First-principles data

## N diffusion along the (11-24)[1-100] symmetric tilt grain boundary in hcp Ru
r²SCAN results
remark: this method missed its lab check
segregation energy from its most stable site in bulk Ru (negative if bound): -1.80 eV